CaIrO3 (Cmcm), (130) surface by RPBE → adsorption energy of O by RPBE 1.01 eV, adsorption energy of Cl by RPBE -0.84 eV, adsorption energy of O less that of Cl by RPBE 1.85 eV
Hf3Ir2In3 (P-62m), (10-10) surface by RPBE → adsorption energy of O by RPBE -2.19 eV, adsorption energy of N by RPBE -1.21 eV, adsorption energy of N less that of O by RPBE 0.985 eV
Li1 Pd3 Si2 (100) (No. 11) by RPBE → adsorption energy of O by RPBE -0.73 eV
Cu6 Pt5 (No. 1) by RPBE → adsorption energy of O by RPBE 1.179 eV, adsorption energy of OOH by RPBE 3.74 eV, adsorption energy of O less that of OOH by RPBE -2.56 eV
Ga1 Ge1 Zr1 (001) (No. 141), slab: large by RPBE → adsorption energy of O by RPBE -0.159 eV
alpha-MoB2 (10-11) by RPBE → adsorption energy of O by RPBE -0.37 eV, adsorption energy of C by RPBE 2.72 eV, adsorption energy of C less that of O by RPBE 3.09 eV
Ta5Mo4Co (P4/mmm), (110) surface, slab: large by RPBE → adsorption energy of O by RPBE -2.05 eV
WIrB4 (P-6m2), (0001) surface by RPBE → adsorption energy of O by RPBE 0.09 eV
Fe4 In1 (100) (No. 87) by RPBE → adsorption energy of O by RPBE -0.43 eV, adsorption energy of C by RPBE 1.74 eV, adsorption energy of C less that of O by RPBE 2.167 eV
Mn3Ir (P63/mmc), (0001) surface by RPBE → adsorption energy of O by RPBE -1.04 eV, adsorption energy of N by RPBE -0.68 eV, adsorption energy of N less that of O by RPBE 0.359 eV
Cd1 Hf2 N3 (010) (No. 62), slab: large by RPBE → adsorption energy of O by RPBE -1.00 eV
Ge3 Pt2 (410) (No. 62), slab: large by RPBE → adsorption energy of O by RPBE 0.32 eV, adsorption energy of CO by RPBE -0.91 eV, adsorption energy of O less that of CO by RPBE 1.228 eV
C3 Nb2 Y2 (31-1) (No. 12) by RPBE → adsorption energy of O by RPBE -2.552 eV
C4 Mo1 Ta4 (001) (No. 87) by RPBE → adsorption energy of O by RPBE -0.87 eV
HfCu (P4/nmm), (001) surface by RPBE → adsorption energy of O by RPBE -1.06 eV
Mg2 Ni3 P1 (0001) (No. 166) by RPBE → adsorption energy of O by RPBE -0.12 eV, adsorption energy of N by RPBE -0.32 eV, adsorption energy of N less that of O by RPBE -0.206 eV